Calculated properties

monoclinic W4BC (P2/c), periodic 1/1 multilayer; r²SCAN; calculated bandgap energy: 0.00 eV
L10 IrV; AM05 (remark: doubtful: it includes the strain energy of another functional's geometry); formation energy: -0.48 eV atom⁻¹
monoclinic ZnAuAgGeTe4 (P2), periodic 2/2 multilayer; r²SCAN; average distance between Ag and its 4 nearest neighbours: 2.769 Å; average distance between Au and its 4 nearest neighbours: 2.734 Å
tetragonal HgCdTe2 (P4/mmm), periodic 1/1 multilayer; AM05; mean atomic volume: 27.3 A^3/atom